Simulation summary

C24F16N2 (P21/c, no. 14) was studied in DD-r2SCANH, where its calculated band gap equals 3.76 eV.
Within SevenNet-0 (machine-learned potential), CuIrHf (Cmcm, no. 63) is found to have a lowest optical phonon at the zone centre (negative if imaginary) of 32.07 cm⁻¹.
Within PBEsol, Ti6ZnSn (P4/mmm) (+0.75% biaxial strain in the (001) plane) is found to have a density of states within about 0.2 eV of the Fermi level of 1.057 states/eV per atom, an energy relative to the unstrained cell of 0.767 meV/atom and a mean in-plane stress, positive in tension of 1.162 GPa.
Within rigid-ion Morse (force field), TiSr4GeO8 (Cmmm, no. 65) (remark: without LO-TO splitting) is found to have a highest zone-center phonon frequency of 853 cm-1.